Calculated properties

crystal & space group & method & result & observed \\
\hline
Na2As2Se3S & P1 & r2SCAN meta-GGA & formation energy per atom -0.65 eV per atom & - \\
fergusonite NbO$_4$Y & C2/c & evGW0 from PBE & E$_g$^dir (evGW₀) 6.05 eV & optical gap = 4.4 eV (luminescence excitation spectrum) \\